Crystal  Theory  Remark  Ta-N bond length in the transition state (breaking bond) [angstrom]  Rigid-slab imaginary frequency at the first-order saddle point, given as a positive number [cm-1]  net Bader charge of the adsorbate at the transition state [e]  ZPE correction to the forward barrier [eV]
Ta(CH3O)5(NH)* decomposition to Ta(CH3O)5* and NH* over the N-terminated (10-11) facet of epsilon-TaN  rev-vdW-DF2  a much lower path may exist  2.83  262  -1.21  -0.11